Sc2Te2S2O13 (P-1) by DFT (r2SCAN) => single-crystal elastic constant C44 22.6 GPa, single-crystal elastic constant C55 31.1 GPa, single-crystal elastic constant C66 46.7 GPa, single-crystal elastic constant C14 -2.2 GPa, single-crystal elastic constant C15 -0.8 GPa, single-crystal elastic constant C16 9.0 GPa
PbTeO4 (C2/c) by DFT (r2SCAN) => single-crystal elastic constant C44 124 GPa, single-crystal elastic constant C55 71.9 GPa, single-crystal elastic constant C66 59.1 GPa, single-crystal elastic constant C15 -13.0 GPa, single-crystal elastic constant C25 -0.1 GPa, single-crystal elastic constant C35 -41.6 GPa
TiMoN2 (Pmmn) by DFT (r2SCAN) => single-crystal elastic constant C44 195 GPa, single-crystal elastic constant C55 199 GPa, single-crystal elastic constant C66 208 GPa
BiTeO4 (C2) by DFT (r2SCAN) => single-crystal elastic constant C44 46.1 GPa, single-crystal elastic constant C55 49.0 GPa, single-crystal elastic constant C66 34.9 GPa, single-crystal elastic constant C15 -4.8 GPa, single-crystal elastic constant C25 -6.2 GPa, single-crystal elastic constant C35 8.0 GPa
VBSe3 (R-3) by r2SCAN+rVV10 => single-crystal elastic constant C15 5.5 GPa
monoclinic TbO(OH) by DFT (r2SCAN) => single-crystal elastic constant C44 46.7 GPa, single-crystal elastic constant C55 55.4 GPa, single-crystal elastic constant C66 83.6 GPa, single-crystal elastic constant C15 5.9 GPa, single-crystal elastic constant C25 9.1 GPa, single-crystal elastic constant C35 -8.6 GPa
Y8C4O3 (C2/m) by DFT (r2SCAN) => single-crystal elastic constant C44 94.8 GPa, single-crystal elastic constant C55 97.4 GPa, single-crystal elastic constant C66 93.4 GPa, single-crystal elastic constant C15 4.6 GPa, single-crystal elastic constant C25 0.7 GPa, single-crystal elastic constant C35 2.9 GPa
Ba3Nb2O2(PO4)4 (P-1) by DFT (r2SCAN) => single-crystal elastic constant C11 97.9 GPa, single-crystal elastic constant C12 36.7 GPa, single-crystal elastic constant C13 29.7 GPa, single-crystal elastic constant C22 102 GPa, single-crystal elastic constant C23 45.3 GPa, single-crystal elastic constant C33 94.0 GPa
ErNiIn (P-62m) by DFT (r2SCAN) => single-crystal elastic constant C11 133 GPa, single-crystal elastic constant C12 79.6 GPa, single-crystal elastic constant C13 86.2 GPa, single-crystal elastic constant C33 112 GPa, single-crystal elastic constant C44 58.4 GPa
beta-CoSO4 by r2SCAN+U => single-crystal elastic constant C11 191 GPa, single-crystal elastic constant C12 62.7 GPa, single-crystal elastic constant C13 71.6 GPa, single-crystal elastic constant C22 122 GPa, single-crystal elastic constant C23 42.7 GPa, single-crystal elastic constant C33 122 GPa
YPdP (Pnma) by DFT (r2SCAN) => single-crystal elastic constant C11 163 GPa, single-crystal elastic constant C12 82.6 GPa, single-crystal elastic constant C13 75.8 GPa, single-crystal elastic constant C22 216 GPa, single-crystal elastic constant C23 102 GPa, single-crystal elastic constant C33 223 GPa
Au4In3Sb3 (P3m1) by DFT (r2SCAN) => single-crystal elastic constant C11 97.6 GPa, single-crystal elastic constant C12 70.5 GPa, single-crystal elastic constant C13 63.0 GPa, single-crystal elastic constant C33 118 GPa, single-crystal elastic constant C44 9.3 GPa, single-crystal elastic constant C14 -5.4 GPa
CaScF5 (Immm) by DFT (r2SCAN) => single-crystal elastic constant C11 206 GPa, single-crystal elastic constant C12 45.7 GPa, single-crystal elastic constant C13 14.3 GPa, single-crystal elastic constant C22 112 GPa, single-crystal elastic constant C23 8.9 GPa, single-crystal elastic constant C33 257 GPa
K(H2SeO3)(HSeO3) (P2_1/c) by r2SCAN+rVV10 => single-crystal elastic constant C46 1.7 GPa
Mg2WO5 (Cmcm) by DFT (r2SCAN) => single-crystal elastic constant C44 62.7 GPa, single-crystal elastic constant C55 81.2 GPa, single-crystal elastic constant C66 29.0 GPa
Cu2AsS3 (Cc) by DFT (r2SCAN) => single-crystal elastic constant C11 112 GPa, single-crystal elastic constant C12 43.6 GPa, single-crystal elastic constant C13 32.4 GPa, single-crystal elastic constant C22 105 GPa, single-crystal elastic constant C23 48.3 GPa, single-crystal elastic constant C33 84.7 GPa
TaFe2 (Fd-3m) by DFT (r2SCAN) => single-crystal elastic constant C11 304 GPa, single-crystal elastic constant C12 148 GPa, single-crystal elastic constant C44 121 GPa
CrAu4 (I4/m) by DFT (r2SCAN) => single-crystal elastic constant C11 190 GPa, single-crystal elastic constant C12 122 GPa, single-crystal elastic constant C13 123 GPa, single-crystal elastic constant C33 178 GPa, single-crystal elastic constant C44 43.6 GPa, single-crystal elastic constant C66 45.7 GPa
Ca2Ag3In2 (C2/m) by DFT (r2SCAN) => single-crystal elastic constant C46 2.7 GPa
Ca2InSbO6 (C2/m) by DFT (r2SCAN) => single-crystal elastic constant C44 76.5 GPa, single-crystal elastic constant C55 76.9 GPa, single-crystal elastic constant C66 44.8 GPa, single-crystal elastic constant C15 -4.8 GPa, single-crystal elastic constant C25 -8.6 GPa, single-crystal elastic constant C35 -22.3 GPa
TiPt12Ga3 (P4/mmm) by DFT (r2SCAN) => single-crystal elastic constant C11 335 GPa, single-crystal elastic constant C12 197 GPa, single-crystal elastic constant C13 195 GPa, single-crystal elastic constant C33 332 GPa, single-crystal elastic constant C44 95.7 GPa, single-crystal elastic constant C66 103 GPa
LiBaBO3 (P2_1/c) by DFT (r2SCAN) => single-crystal elastic constant C11 97.8 GPa, single-crystal elastic constant C12 48.2 GPa, single-crystal elastic constant C13 46.9 GPa, single-crystal elastic constant C22 133 GPa, single-crystal elastic constant C23 59.3 GPa, single-crystal elastic constant C33 144 GPa
Zn2FeSbO6 (R3) by r2SCAN+U => single-crystal elastic constant C15 3.0 GPa
Sc4Co3Rh (Pmmm) by DFT (r2SCAN) => single-crystal elastic constant C44 76.1 GPa, single-crystal elastic constant C55 63.7 GPa, single-crystal elastic constant C66 63.7 GPa
Co2Ni2Pt (C2/m) by DFT (r2SCAN) => single-crystal elastic constant C11 359 GPa, single-crystal elastic constant C12 176 GPa, single-crystal elastic constant C13 140 GPa, single-crystal elastic constant C22 271 GPa, single-crystal elastic constant C23 177 GPa, single-crystal elastic constant C33 349 GPa
Mn2FeMoO6 (P1) by r2SCAN+U => single-crystal elastic constant C11 275 GPa, single-crystal elastic constant C12 149 GPa, single-crystal elastic constant C13 110 GPa, single-crystal elastic constant C22 265 GPa, single-crystal elastic constant C23 113 GPa, single-crystal elastic constant C33 224 GPa
EuZn2As2 (P-3m1) by DFT (r2SCAN) => single-crystal elastic constant C11 126 GPa, single-crystal elastic constant C12 33.6 GPa, single-crystal elastic constant C13 36.2 GPa, single-crystal elastic constant C33 105 GPa, single-crystal elastic constant C44 32.9 GPa, single-crystal elastic constant C14 8.9 GPa
Ca2Ga2Si (C2/m) by DFT (r2SCAN) => single-crystal elastic constant C44 52.0 GPa, single-crystal elastic constant C55 49.4 GPa, single-crystal elastic constant C66 37.0 GPa, single-crystal elastic constant C15 -6.9 GPa, single-crystal elastic constant C25 0.3 GPa, single-crystal elastic constant C35 -22.0 GPa
Ti4Ir2Pd3 (C2/m) by DFT (r2SCAN) => single-crystal elastic constant C44 69.6 GPa, single-crystal elastic constant C55 48.7 GPa, single-crystal elastic constant C66 90.2 GPa, single-crystal elastic constant C15 20.6 GPa, single-crystal elastic constant C25 -27.4 GPa, single-crystal elastic constant C35 -15.9 GPa
LiTiO2 (Fddd) by r2SCAN+U => single-crystal elastic constant C11 391 GPa, single-crystal elastic constant C12 107 GPa, single-crystal elastic constant C13 57.6 GPa, single-crystal elastic constant C22 398 GPa, single-crystal elastic constant C23 39.0 GPa, single-crystal elastic constant C33 166 GPa
ordered Mg0.5Hg0.5O (C2/c) by DFT (r2SCAN) => single-crystal elastic constant C11 292 GPa, single-crystal elastic constant C12 59.7 GPa, single-crystal elastic constant C13 78.0 GPa, single-crystal elastic constant C22 176 GPa, single-crystal elastic constant C23 37.3 GPa, single-crystal elastic constant C33 161 GPa
ZrCo3Ga2 (P-3m1) by DFT (r2SCAN) => single-crystal elastic constant C11 274 GPa, single-crystal elastic constant C12 102 GPa, single-crystal elastic constant C13 91.4 GPa, single-crystal elastic constant C33 286 GPa, single-crystal elastic constant C44 70.6 GPa, single-crystal elastic constant C14 11.6 GPa